Calculated properties

Compound; Functional; Remark; Result
the reaction CCC(C)CCHC(C)O* → CCC(C)CCHCO* + C* on Ru(10-11); rev-vdW-DF2; this method missed its lab check; activation barrier from the adsorbed reactant 0.87 eV
the reaction CH2CO* → CH2C* + O* on Mo(321); rev-vdW-DF2; this method missed its lab check; "activation barrier from the adsorbed reactant 0.34 eV; energy of the transition state relative to the gas-phase reactant -2.66 eV"